compound	space group	system	theory	remark	electron band mass [m0]
ordered HfSe0.25S1.75	P3m1, no. 156	-	LAK	-	0.58
Ge1 O8 Si1 Sn1 Zr1	P-1, no. 2	-	DFT-PBEsol	-	0.34
InGaSe2	P-3m1	-	PBE+D3(BJ)	-	0.08
CdZnCl2Br2	Cm	sheet, 2 layers	SCAN	-	0.36
ordered WS0.5Se1.5	Pmc2_1, no. 26	atomically thin sheet, 1-layer-thick film	optB88-vdW	-	0.35
Se1 Te1 W1	P6_3mc, no. 186	atomically thin sheet, layer count 3	DFT-PBE	doubtful: the gap is so narrow that the bands may be inverted	0.54
Na3AgSb4Se7S	Cm	-	PW91	-	0.17
hafnium zirconium sulfide (Hf2ZrS6)	C2/m, no. 12	-	PBE+D3(BJ)	doubtful	0.58